low-density non-crystalline InGaZnO$_4$ (mass density 4.75 g/cm³), O atom (bonded to 2 Ga and 1 Zn at 1.83 to 2.00 Å), defect-free, quenched sample 3
functional: HSE06 on r2SCAN geometries
remark: such values missed their lab check; a learned potential made the glass
¹⁷O quadrupolar coupling constant C_Q: 5.99 MHz